Calculated properties

Q: What does HSE06 give for alpha-LiAlO2 [R-3m, No. 166]?
A: The magnetization M is 0.0 Bohr magnetons per atom.

Task: estimate the r2SCAN result for KCu2TaS4 [Ama2, No. 40].
Answer: magnetization M 0.0 Bohr magnetons per atom

Task: estimate the r2SCAN result for MnFe5Si4 [C2/m, No. 12].
Answer: magnetization M 0.0 Bohr magnetons per atom

Q: What does r2SCAN give for Zr3B2CS2 [P3m1, No. 156]?
A: The magnetization M is 0.0 Bohr magnetons per atom.

Q: What does r2SCAN give for Zr2MoO7 [P21/c, No. 14]?
A: The magnetization M is 0.0 Bohr magnetons per atom.

Task: estimate the r2SCAN+rVV10 result for BeGaAsTe [P2221, No. 17].
Answer: magnetization M 0.0 Bohr magnetons per atom

Task: estimate the r2SCAN+rVV10 result for MgGa2S4 [Pnma, No. 62].
Answer: magnetization M 0.0 Bohr magnetons per atom

Q: What does r2SCAN give for ScZr2V3N3 [P4/nmm, No. 129]?
A: The magnetization M is 0.0 Bohr magnetons per atom.

Task: estimate the r2SCAN result for Al3O4(OH) [P1].
Answer: magnetization M 0.0 Bohr magnetons per atom

Task: estimate the r2SCAN+rVV10 result for SnSi7 [P63mc, No. 186].
Answer: magnetization M 0.0 Bohr magnetons per atom

Task: estimate the r2SCAN result for Ru2Ir3B3 [Amm2, No. 38].
Answer: magnetization M 0.0 Bohr magnetons per atom

Q: What does r2SCAN give for Li4MgZn2S5 [P-4m2, No. 115]?
A: The magnetization M is 0.0 Bohr magnetons per atom.